Compound & Space group & Case & Theory & Remark & Result \\
\hline
RbGeSbBr6 & P312 & neutral F interstitial, 27-atom cell & r2SCAN meta-GGA & doubtful & net spin moment of the cell 1 μB \\
orthorhombic ordered Mg0.5Zn0.5O(100) surface & Pna21, orthorhombic & thickness t = 11.3 Å & PBEsol+D3 & doubtful: it includes the strain energy of another functional's geometry & surface energy 1.6 J/m² \\